{"formula": "Cl on an O dangling-bond site (one Hf backbond) near the interface of a-HfO2 on a WS2 monolayer", "case": "2.0 Å into the amorphous HfO2 from interface 1", "xc": "HSE06+D3(BJ)", "remark": "one site in one model; not checked against measurements", "passivation reaction energy (negative if exothermic) exchanging atoms with Cl2 molecules and O2 molecules (Fermi level at mid-gap of monolayer WS2) [eV]": -1.07}